KMgCuSe2 (space group P2/c, monoclinic), at 4 GPa / LDA / V/N 21.2 Å^3/atom
MgScSe2 (space group R-3m, rhombohedral) / LDA / E_form -1.45 eV/atom
MoRu2Ni2 (space group I4mm, tetragonal) / r2SCAN / minimum optical phonon frequency ω_min at the Γ point (imaginary modes negative) 112.8 cm⁻¹
1T-ZrS2 / PET-OMAD-S+D3(BJ) (machine-learned potential) / average κL at room temperature 12.52 W/m-K / κL perpendicular to c at room temperature 16.39 W/m-K / lattice thermal conductivity κL along c at room temperature 4.790 W/m-K / direction-averaged lattice contribution to the thermal conductivity at room temperature with every element isotopically pure 12.84 W/m-K [experiment: thermal conductivity = 2.22 W/(m K)]
LuTaN2O (space group Pmc21, orthorhombic) / DD-RSH-CAM / calculated energy gap 2.75 eV
AuGaTe2 (space group P1), +0.5% biaxial strain in the (001) plane / HSE06+D3(BJ) / calculated Eg (direct) 1.323 eV
SnSi7 (space group P-4m2, tetragonal), -1.2% biaxial strain in the (001) plane / r2SCAN / calculated Eg (direct) 0.545 eV
MgTi2O4 spinel (space group Fd-3m, cubic), -1% uniaxial strain along [001] / HSE06 / calculated energy gap 0.00 eV
LiYI4 (space group P2/m, monoclinic) / evGW+BSE / Eb^exc of the direct-exciton ground state 0.761 eV / refractive index at 589 nm including excitonic effects 2.004
Mg2PH (space group R-3m, rhombohedral) / HSE06 / calculated energy gap 0.00 eV
VO2(R) / PBEsol (remark: without LO-TO splitting) / highest Γ-point phonon frequency 696 cm⁻¹ [experiment: VO2 (low-temperature phase, P21/c): highest zone-centre phonon = 710 cm⁻¹ (infrared-active, E perpendicular to a_m, infrared spectroscopy)]
TiMoPd (space group P4/nmm, tetragonal), on the lattice of VMoPd / SCAN / average DOS within approximately ±0.2 eV of the Fermi level 0.605 states/eV per atom
InGa3P3Sb (space group Pm, monoclinic), +2.25% shear strain between [010] and [100] / BEEF-vdW / minimum optical phonon frequency ω_min at the Γ point (imaginary modes negative) 46.22 cm⁻¹
MgTi2B6 (space group P6/mmm, hexagonal) / PET-MAD-S 1.6 (machine-learned potential) / E_form -0.78 eV/atom
Sc4AsSbPBi (space group P2/m, monoclinic) / HSE06 / average DOS within approximately ±0.4 eV of the Fermi level 0.102 states/eV per atom / max. Γ phonon freq. (computed cell) 302.5 cm⁻¹ / Sc4AsSb2Bi–Sc4AsP2Bi mixing energy (P2/m endmembers as reference) 75.36 meV/atom
TiPdAuIn (space group F-43m) / r2SCAN+D3(BJ)-ATM+SOC / E_form -0.51 eV/atom
CoCu (space group P63/mmc) / r2SCAN / average DOS within approximately ±0.4 eV of the Fermi level 0.575 states/eV per atom / spin polarisation in the vicinity of the Fermi level -49.24 % / maximum atom-resolved spin moment 1.924 μ_B
Sc6Co3RuNi2 (space group I4mm, tetragonal) / SevenNet-l3i5 (machine-learned potential) / arithmetic mean of the Voigt and Reuss shear moduli 34.53 GPa / Hill-averaged Young's modulus 94.72 GPa / max. Γ phonon freq. (computed cell) 278.8 cm⁻¹ / Sc3Ru2Ni–Sc3Co2Ni mixing energy (P4/mmm endmembers as reference) -15.42 meV/atom / Voigt-Reuss-Hill Poisson ratio ν_VRH 0.371 / longitudinal wave speed cL in a polycrystal 5.372 km/s
Ta2Hf2MoP5 (space group P-6m2, hexagonal) / PBEsol / minimum optical phonon frequency ω_min at the Γ point (imaginary modes negative) 76.29 cm⁻¹ / ab-plane electron-phonon resistivity at room temperature 59.38 uOhm cm / phonon-limited resistivity along the c axis at room temperature 354.0 uOhm cm / λ 0.567 / 300 K electron mean free path 2.667 nm
BaSrMg2 (space group P4/mmm, tetragonal) / PBEsol / calculated density 3.058 g/cm3 / mean NN distance 3.641 Å / unit-cell parameter a 5.989 Å / cell length c 4.142 Å / average nearest-neighbor distance around Ba (CN = 8) 3.641 Å / average nearest-neighbor distance around Sr (CN = 8) 3.641 Å
In2Ga4P3As3 (space group P3m1, trigonal) / HSE06 (remark: doubtful: it includes the strain energy of another functional's geometry) / E_form -0.40 eV/atom
KNaSbH (space group P3m1, trigonal) / PBEsol / minimum optical phonon frequency ω_min at the Γ point (imaginary modes negative) 54.10 cm⁻¹ / ⟨ε∞⟩ 6.271 / static refractive index n(0) averaged over directions 2.504
Cd4SeS2Te (space group Cm, monoclinic) / PET-OMat-S (machine-learned potential) / bulk modulus 44 GPa
PtPd2Cu (space group P4/mmm, tetragonal) / PBEsol / mean ρ0 × λ over crystal directions 5.972 10⁻¹⁶ Ω m² / in-plane ρλ product 6.192 10⁻¹⁶ Ω m² / ρλ product along [001] 5.576 10⁻¹⁶ Ω m² / Voigt-Reuss-Hill Poisson ratio ν_VRH 0.361 / longitudinal wave speed cL in a polycrystal 4.656 km/s / transverse acoustic velocity vT in polycrystalline form 2.174 km/s